DFT results

crystal & space group & system & theory & remark & result \\
\hline
quartz (silica) & P3221 & Sb incorporated on the Si sublattice, μ_tot(q = +1) = 0 μB, μ_tot(q = 0) = 1 μB & DD-r2SCAN & one vibration describes it poorly; such values missed their lab check & electron–phonon coupling strength (Huang–Rhys factor) in charge state +1, from the geometry of charge state 0 89; effective phonon energy ħΩ in charge state +1, along the +1/0 configuration coordinate 23 meV; electron–phonon coupling strength (Huang–Rhys factor) in charge state 0, from the geometry of charge state +1 61; effective phonon energy ħΩ in charge state 0, along the +1/0 configuration coordinate 29 meV; spectral width of the emission at T = 0 K (h⁺ capture, initial q = 0) 0.66 eV \\
baddeleyite-type hafnia & - & vacancy on the Hf sublattice, overall spin moment 0 μB when the defect charge is -2, 1 μB when it is -3, metastable arrangement when it is -2 & DD-r2SCAN & one charge is never the lowest (negative U); a lower electronic state was found; one vibration describes it poorly; such values missed their lab check & electron–phonon coupling strength (Huang–Rhys factor) in charge state -2, from the geometry of charge state -3 53; effective phonon energy ħΩ in charge state -2, along the -2/-3 configuration coordinate 43 meV; electron–phonon coupling strength (Huang–Rhys factor) in charge state -3, from the geometry of charge state -2 160; effective phonon energy ħΩ in charge state -3, along the -2/-3 configuration coordinate 27 meV \\